Simulation summary

rev-vdW-DF2 run on triclinic As4TeO7 (P-1) finished: harmonic average of the effective mass of holes over crystal directions = 1.886 m_0